Zn$_{3}$NiLa$_{4}$ [P4/mmm, no. 123] by r2SCAN → average QTAIM charge of La 1.14 e, average QTAIM charge of Ni -1.32 e, average QTAIM charge of Zn -1.08 e
Rh$_{2}$Sc$_{5}$ [C2/c, no. 15] by r2SCAN → shear modulus μ 21.7 GPa, E-modulus 59.9 GPa, Poisson ratio 0.38, ρ 4.84 g/cm³, incompressibility K 82.1 GPa, universal anisotropic index 0.86
HfFeF$_{6}$ [Immm, no. 71] by HSE06 → computed minimum direct energy gap 4.10 eV, computed band gap with SOC 4.06 eV
Rb2MoBrCl6 [#1] by r²SCAN+U+rVV10 shifted to the HSE06 gap → refractive index in the long-wavelength limit 2.16, optical dielectric constant 4.69, refractive index at 589 nm 1.85, static electronic birefringence 0.684, Δn at 589 nm 0.315, threshold energy for direct absorption of 1 per micrometer 1.06 eV
UAc$_{6}$O$_{12}$ [R-3, no. 148] by r²SCAN + spin-orbit coupling → energy separation of the spin-split valence bands 0.00 meV, valence-band spin-splitting strength α$_{v}$ 0.00 eV Å, spin-splitting energy ΔE (CB) 0.00 meV, SOC-induced spin-splitting parameter α (conduction band) 0.00 eV Å
IrNaKF$_{6}$ [P312, no. 149] by r2SCAN → average QTAIM charge of K 0.92 e, average QTAIM charge of Na 0.91 e, average QTAIM charge of Ir 2.16 e, average QTAIM charge of F -0.67 e
NiSrF$_{6}$ [R-3, no. 148] by r²SCAN + spin-orbit coupling → energy separation of the spin-split valence bands 0.00 meV, valence-band spin-splitting strength α$_{v}$ 0.00 eV Å, spin-splitting energy ΔE (CB) 0.00 meV, SOC-induced spin-splitting parameter α (conduction band) 0.00 eV Å
Ba3CaRhO6 [R-3c] by r2SCAN → CBM effective mass 5.40 m_e
W$_{3}$V$_{5}$O$_{20}$ [P-1, no. 2] by r²SCAN+U shifted to the HSE06 gap → refractive index in the long-wavelength limit 2.25, optical dielectric constant 5.06, refractive index at 589 nm 2.75, static electronic birefringence 0.161, Δn at 589 nm 0.747, threshold energy for direct absorption of 1 per micrometer 1.96 eV
MoCl$_{5}$ [P-1, no. 2] by r²SCAN+U+rVV10 → Mo magnetic moment 0.77 Bohr magnetons
Gd2(CN2)3 [R-3c] by r2SCAN → E$_{form}$ -0.87 eV atom⁻¹
C$_{32}$H$_{30}$N$_{2}$O$_{8}$ [P1, no. 1] by HSE06 → computed minimum direct energy gap 2.98 eV, computed band gap with SOC 2.98 eV
CrVP$_{2}$O$_{8}$ [P1, no. 1] by r²SCAN+U → bulk modulus B 162 GPa
C22H30MgO10 [P-1] by r²SCAN + spin-orbit coupling → energy separation of the spin-split valence bands 0.00 meV, valence-band spin-splitting strength α$_{v}$ 0.00 eV Å, spin-splitting energy ΔE (CB) 0.00 meV, SOC-induced spin-splitting parameter α (conduction band) 0.00 eV Å
MnRb$_{6}$Se$_{4}$ [P6$_{3}$mc, no. 186] by r²SCAN+rVV10 → E above hull 0.0 meV atom⁻¹, cohesive energy per atom 3.04 eV atom⁻¹, ρ 3.71 g/cm³
PuU$_{2}$Na$_{3}$N$_{6}$ [C2/m, no. 12] by HSE06 → computed energy band gap 2.04 eV